According to r2SCAN+rVV10, the (11-20) surface of PbSSeSn [R3m, No. 160] (8.5 Å thick film) has a theoretical band-gap energy of 1.24 eV.
At the GGA-PBEsol level, the (100) surface of BaH₂ [Pnma, No. 62] (13.3 Å thick film) shows a theoretical band-gap energy of 2.53 eV.
Measurements on GeSe2 (amorphous, glass) find an optical gap of 2.24 eV (approximate). At the HSE06@PBE level, GeSe₂ [Fdd2, No. 43] shows a theoretical band-gap energy of 2.44 eV.
According to SCAN, ZrGeO4 [I41/a] has a theoretical band-gap energy of 4.48 eV.